First-principles data

With RPBE on r2SCAN geometries, we obtain for the recoil ejection of Al from the surface of surface obtained by adding 8.9 O atoms per nm² to bare Al(110) (outward normal kick, Al site with 2 Al-Al and 4 Al-O bonds to the surface, 0.49 Å down from the uppermost atom, 0.90 nm² surface cell at 0 K) (remark: the same calculation in r2SCAN missed its lab check on differences between elements' cohesive energies) a rigid dissociation energy for loss of neutral Al (no atoms relaxed) of 11.48 eV.
Calculations on the recoil ejection of Mo from the surface of clean (100)-oriented molybdenum surface (outward normal recoil of the highest atom, an Mo with 9 Mo-Mo surface bonds, cell area 0.79 nm², 0 K) with r²SCAN (remark: this method missed its lab check on differences between elements' cohesive energies) yield a rigid dissociation energy for loss of neutral Mo (no atoms relaxed) of 6.38 eV.
With r2SCAN+rVV10 on r2SCAN geometries, we obtain for the recoil ejection of NH4 from the surface of aminated monoclinic HfO2(001), with 3.8 bridging NH2 and 3.8 bridging OH per nm², then modified (added HCl: 5.7 per nm²) (1.06 nm² cell at 0 K, NH4 (no covalent bonds to the surface, N 0.54 Å under the highest atom) kicked as a whole along the outward normal) (remark: not checked against measurements; it's an ion on the surface but leaves neutral, so this includes moving an electron) an energy cost of removing a neutral NH4 group with both fragment and surface held rigid of 5.75 eV.
With r2SCAN+rVV10 on r2SCAN geometries, we obtain for the recoil ejection of SiH from the surface of pristine Si(100) in the p(2×2) buckled-dimer reconstruction after an uptake of 6.8 H atoms nm⁻² (whole SiH group kicked along the outward surface normal, 3 Si–Si bonds to the surface, group's Si atom 1.40 Å below the topmost atom, 1.18 nm² cell, 0 K) (remark: the same calculation in r2SCAN missed its lab check on differences between elements' cohesive energies) an energy cost of removing a neutral SiH group with both fragment and surface held rigid of 7.25 eV.